Calculated properties

formula & case & method & remark & Fermi contact hyperfine parameter a of ¹¹⁵In [MHz] & ¹¹⁵In anisotropic HF coupling A$_{aniso}$ (A∥ = A$_{iso}$ + 2A_aniso) [MHz] \\
\hline
c-In$_2$O$_3$ & Y on the In site, charge +1, spin 1/2, on the In site with 6 O at a mean 2.19 Å, about C2 symmetry, nucleus: In with 6 O at 2.12 to 2.26 Å, 2.26 Å from the atom with the most spin, mean of 2 alike & DD-PBE0 on HSE06 geometries & the isotropic part lacks core polarization & -50.3 & -1.20 \\